| crystal | symmetry | system | method | remark | result |
|---|---|---|---|---|---|
| HfC | Fm-3m, No. 225 | (110) surface, 16.4 Å thick slab, relaxed (1×1) surface cell, cleaved between planes 1.64 Å apart, both surfaces terminated by Hf and C, topmost C atom | r²SCAN | - | outward displacement from the bulk site -0.06 Å; lateral displacement from the bulk site 0.00 Å; Bader charge -1.76 e; shortest C-Hf distance 2.256 Å |
| Q³ α-cristobalite SiO2(101) surface (4.9 SiOH nm⁻²) | - | band of the antisymmetric deformation of CH3 bonded to C (mixed with the scissor of CH2 bonded to C and N; 4 modes per cell) at the reacting site after the step O-SiMe3* + SiH2(NEt2)2 → O-SiH2(NEt2)* + SiMe3(NEt2) (earlier: SiMe3(NMe2) binds at O-H and loses NMe2 as HNMe2), A_cell = 1.6 nm² | GGA-PBEsol | such values missed their lab check in r2SCAN+rVV10; the product may have lower forms | harmonic wavenumber (intensity-weighted mean) 1422 cm-1 |
| bare amorphous-InGaZnO4 surface | - | band of the antisymmetric C-H stretch of CH3 bonded to two Zn (the lower in wavenumber of 2 such; one mode per cell) at the reacting site after the step AlMe2* → AlMe* + Me* (earlier: AlMe3 monomer dissociates at its bond to Me), A_cell = 1.2 nm² | rev-vdW-DF2 | one small patch, and a learned potential made the glass; the product may have lower forms | mean length of the stretching bonds 1.107 Å |
| AlH3F adsorbed on the Al/Ru termination of RuAl(110) | - | - | rev-vdW-DF2 | - | net Bader charge on the adsorbate -0.21 e; work function change on adsorption (one adsorbate per 1.01 nm²) 0.34 eV; highest harmonic wavenumber of the adsorbate 1901 cm-1 |
| CoSi2 | Fm-3m, No. 225 | Be diffusion by exchange with a vacancy, replacing silicon, with a silicon-site vacancy as its partner | r²SCAN | not checked against measurements; an upper bound; activation energies built on it missed their lab check | migration barrier (in all three dimensions) 1.69 eV; top of the highest hop in which the guest moves (above the lowest guest-vacancy pair) 0.89 eV |
| reaction Ir(CH2CHCHCH2)(Cp)* → Ir(cyclo[CCHCHCHCH])(CH2CHCHCH2)* + H* on Ir(111) precovered with 5.6 NH per nm² | - | lateral cell area: 1.61 nm² | harmonic transition-state theory on r2SCAN+rVV10//rev-vdW-DF2 | the same calculation in rev-vdW-DF2 missed its lab check on clean surfaces' barriers; the layer rearranges into a lower form than its reference; the layer has a lower arrangement that the search missed; counts from the reactant's rearranged layer; the top may be too high, as its layer is in a higher form than the reactant's; the search may have missed a lower arrangement of the layer; may be too fast, as any rise to the separated fragments isn't counted | log10 of the forward rate constant in s⁻¹ (200 °C) 8.5; log10 of the forward rate constant in s⁻¹ (300 °C) 9.2; log10 of the forward rate constant in s⁻¹ (400 °C) 9.6 |
| acidic hydrolysis of Si(OH)3-H with H3O⁺ in aqueous solution (Si–H bond scission) | - | with 3 extra explicit water molecules and 1 M etchant, via an associative route | ωB97M-V/SMD//B3LYP-D4 | this method missed its lab check; in ωB97M-V/SMD it lies below a neighboring minimum, so is no barrier from that side; probably too high, as the hydronium must stay beside the bond | Gibbs energy of the first transition state relative to the separated reactants (Si-O forms and H transfer, 25 °C) 61.4 kJ/mol |
| bare cubic TaN(100), distorted | - | C atom (bonded to 3 H and C; one of 4 alike) of intact adsorbed Si(OEt)4, coverage 0.65 per nm² | PBEsol ΔSCF on r2SCAN+rVV10 geometries | not checked against measurements; the thin slab distorts; the surface is metastable, as it has a lower form; the slab is probably too thin, so it may be 0.4 eV off; the hole is probably overscreened in this small cell | core-level C 1s binding-energy shift (relative to C bonded to 3 H and C in gaseous Si(OEt)4, after adding the adsorbate-free surface's work function) -1.14 eV |